Simulation summary

DFT-PBEsol predicts that an isolated sheet of TaS2 (in-plane strain: +1.6%, biaxial) has a mean distance to the nearest neighbour of 2.472 Å, a height between the outermost atoms of 3.080 Å, a shortest distance from Ta to its first shell of neighbours of 2.472 Å and a longest distance from Ta to its first shell of neighbours of 2.472 Å. DFT-PBE gives Ba2In2O5 [Ima2] (+1.5% uniaxial strain along [001], other dimensions held) a mean distance to the nearest neighbour of 2.248 Å, a shortest distance from Ba to its first shell of neighbours of 2.682 Å and a longest distance from Ba to its first shell of neighbours of 2.923 Å. DFT-PBEsol predicts that ScHfMo2Ga2 [Amm2, no. 38] (+3% axial strain along [010] at fixed cross-section) has a mean distance to the nearest neighbour of 2.734 Å, a shortest distance from Mo to its first shell of neighbours of 2.534 Å and a longest distance from Mo to its first shell of neighbours of 3.096 Å. DFT-r2SCAN gives Ga6NP3Sb2 [P3m1, no. 156] (same cell size and shape as In6NP3Sb2) a mean distance to the nearest neighbour of 2.462 Å and a mean distance from the Ga site to its first shell of neighbours of 2.601 Å. DFT-PBE gives NbSiC2 [P3m1, no. 156] (same cell size and shape as TiSiC2) a mean distance to the nearest neighbour of 1.937 Å and a mean distance from the Nb site to its 4 nearest neighbours of 2.042 Å. DFT-PBE gives an isolated sheet of Ge2NBr a mean distance to the nearest neighbour of 2.159 Å, a height between the outermost atoms of 6.717 Å, a lattice constant a of 3.508 Å, a lattice constant b of 5.196 Å and a mean distance from the Br site to its 2 nearest neighbours of 2.644 Å. PBE+D3(BJ) predicts that Ru2Cl5Br [Amm2] (+3% biaxial strain in the (001) plane, other dimensions held) has a mean distance to the nearest neighbour of 2.382 Å, a shortest distance from Br to its first shell of neighbours of 2.489 Å and a longest distance from Br to its first shell of neighbours of 2.489 Å. DFT-PBEsol gives CuGaO2 [R3m, no. 160] (+3% biaxial strain in (0001), no Poisson relaxation) a mean distance to the nearest neighbour of 1.929 Å, a shortest distance from Cu to its first shell of neighbours of 1.984 Å and a longest distance from Cu to its first shell of neighbours of 1.984 Å. DFT-r2SCAN predicts that PtCu [P3m1, no. 156] (+2.25% biaxial strain in (0001), no Poisson relaxation) has a mean distance to the nearest neighbour of 2.612 Å, a shortest distance from Pt to its first shell of neighbours of 2.647 Å and a longest distance from Pt to its first shell of neighbours of 2.920 Å. DFT-PBE gives BaSrMgReO6 [F-43m, no. 216] (+1.5% axial strain along [001] at fixed cross-section) a mean distance to the nearest neighbour of 2.145 Å, a shortest distance from Mg to its first shell of neighbours of 2.095 Å and a longest distance from Mg to its first shell of neighbours of 2.142 Å. DFT-r2SCAN gives Hg2Cd2S3Se [P3m1, no. 156] (-1.5% biaxial strain in (11-20), no Poisson relaxation) a mean distance to the nearest neighbour of 2.548 Å, a shortest distance from S to its first shell of neighbours of 2.534 Å and a longest distance from S to its first shell of neighbours of 2.558 Å. DFT-PBEsol predicts that AuAgAl [R3m] (+2.4% shear strain between [0001] and [11-20]) has a mean distance to the nearest neighbour of 2.641 Å, a shortest distance from Al to its first shell of neighbours of 2.624 Å and a longest distance from Al to its first shell of neighbours of 2.967 Å. DFT-PBE predicts that ordered In0.75Ga0.25N [P3m1, no. 156] (+3.6% biaxial strain in (10-10), no Poisson relaxation) has a mean distance to the nearest neighbour of 2.138 Å, a shortest distance from N to its first shell of neighbours of 2.003 Å and a longest distance from N to its first shell of neighbours of 2.273 Å. DFT-PBEsol predicts that GaScN2 [P-4m2] (on the lattice of GaAlN2) has a mean distance to the nearest neighbour of 1.898 Å and a mean distance from the Sc site to its 4 nearest neighbours of 1.972 Å. DFT-r2SCAN predicts that HfZrTi2Ge4Si4 [C222, no. 21] (+1.5% axial strain along [010] at fixed cross-section) has a mean distance to the nearest neighbour of 2.655 Å, a shortest distance from Ti to its first shell of neighbours of 2.683 Å and a longest distance from Ti to its first shell of neighbours of 2.965 Å. DFT-PBE gives SnO2 [P21/c, no. 14] (same cell size and shape as ZrO2) a mean distance to the nearest neighbour of 2.076 Å and a mean distance from the Sn site to its 7 nearest neighbours of 2.180 Å.